- InScTeS₅ [P1]: MACE-MPA-0 (machine-learned potential) Hill shear modulus 7.80 GPa, polycrystalline Young's modulus (Hill) 18.96 GPa, VRH Poisson's ratio 0.216, longitudinal wave velocity of the polycrystalline aggregate 2.646 km s⁻¹, shear sound speed (polycrystalline) 1.592 km s⁻¹, θD^el 168.3 K
- chromium magnesium gold nitride CrMg₂AuN [P4/mmm]: PET-OMat-S (machine-learned potential) (remark: not the ground state) bulk elastic modulus 85 GPa
- InAlSbAs [P3m1]: DFT (r2SCAN) c13 27.44 GPa, c33 120.5 GPa, c44 23.80 GPa, VRH Poisson's ratio 0.275, empirically estimated Vickers hardness 4.512 GPa, longitudinal wave velocity of the polycrystalline aggregate 4.454 km s⁻¹
- Sr2Cu2O5 [Pbam]: DFT-PBEsol volume 12.1 Å³ per atom
- Cr₃Al₄In₄ intermetallic [Cm]: DFT-PBEsol (remark: not the ground state) computed band gap 0.00 eV
- B₆P₃BiSb₂ [P3m1]: hybrid DFT (HSE06) (remark: doubtful) computed band gap 0.28 eV
- B₆As₅Sb [Pm], -1% (100) biaxial strain: hybrid DFT (HSE06) computed direct band gap 1.692 eV, orientationally averaged effective hole mass (harmonic average) 0.238 mₑ, strain energy 3.245 meV atom⁻¹, mean biaxial stress (tension positive) -3.652 GPa
- hafnium nitride HfN [P6₃/mmc], -1.5% strain applied along the [0001] axis: r²SCAN+rVV10 (remark: doubtful) mean magnitude of the group velocity on the Fermi surface 5.202 10⁵ m/s
- CuInTe2 [I-42d]: DFT-PBEsol Hill shear modulus 20.72 GPa, polycrystalline Young's modulus (Hill) 54.72 GPa, c11 68.25 GPa, c12 42.67 GPa, c13 41.90 GPa, c33 67.40 GPa; vs measured: Young's modulus 64 GPa (chalcopyrite, ultrasound)
- CoCu₆ intermetallic [R3̄]: optB88-vdW N(E) within ~0.2 eV of EF 0.708 states/eV per atom, spin polarization near the Fermi level -54.11 %, largest atomic spin magnetic moment 1.302 μ_B
- AuZnPd₂Pt₄Mg₈ [P2/m]: DFT (r2SCAN) density 9.447 g/cm³, mean nearest-neighbour distance 2.716 Å, lattice parameter a 7.796 Å, length of lattice vector b 4.460 Å, c lattice constant 7.798 Å, ∠(a, c) of the conventional cell 109.9 deg
- HfZrVTe6 [Cm], no spin: r²SCAN+D3(BJ) volume 28.8 Å³ per atom